Within hybrid DFT (HSE06), VSb4 [C2/c, monoclinic] (remark: doubtful: it relaxed to a cell whose proportions differ from the given one's by over 8%) is found to have a volume per atom of 29.0 Å³/atom.
Within HISS, Hf4CN3 [Pmmm] is found to have a volume per atom of 11.7 Å³/atom.
Within PET-OMAD-S (machine-learned potential), Hf2ZrS6 [Cm] is found to have a volume per atom of 21.8 Å³/atom.
YCo2BSi [I4mm, tetragonal] was studied in DFT (LDA), where its volume per atom equals 12.2 Å³/atom.